Computed values

CsPbNbS4 (P21/m) / r²SCAN+rVV10 shifted to the HSE06 gap / threshold energy for direct absorption of 1 per micrometer: 3.18 eV / computed absorption onset relative to the band gap: 0.18 eV / threshold energy for direct absorption of 10 per micrometer: 3.30 eV / direct absorption coefficient at 589 nm: 0.00 per μm / ideal solar cell efficiency η (thickness L = 0.5 μm, direct absorption): 2.7 %